Computed values

[PET-MAD-S 1.6 (machine-learned potential)] Pb₅HgTe₆ (No. 12) (remark: without LO-TO splitting): highest Γ-point phonon frequency = 108 1/cm
[hybrid DFT (HSE06)] YAgS₂, (001) thin film, ≈12-Å-thick layer with the outermost S substituted by Se, indices in the ordered crystal's lattice basis: computed smallest valence-to-conduction band gap at the same k-point = 2.846 eV
[DFT (r2SCAN)] ScSe₂ (No. 2), 2D sheet, 3-layer slab: harmonic mean of the directional hole effective masses = 1.252 m_e
[hybrid DFT (HSE06)] ordered Ta₀.₅Nb₀.₅C (100) (No. 129), d_slab = 9.4 Å: computed VBM–CBM gap = 0.00 eV
[HSE12] BaAg₂GeS₄ (001) (No. 23), d_slab = 4.0 Å: computed VBM–CBM gap = 3.50 eV; vs experiment: bulk BaAg2GeS4 (tetragonal, I-42m): band gap = 2.12 eV
[DFT (PBEsol)] InAl₃N₃P (No. 6), neutral V_P center, supercell size: 32 atoms, reference: pure elements: formation enthalpy = 2.50 eV
[DFT-LDA] MgV₄S₈ (001) (No. 216), d_slab = 4.9 Å: maximum local spin moment = 1.498 μB
[hybrid DFT (HSE06)] HfNb₂B₄ (No. 71), neutral Oᵢ center, supercell size: 35 atoms, reference: pure elements (remark: doubtful: it includes the strain energy of another functional's geometry): formation enthalpy = 0.25 eV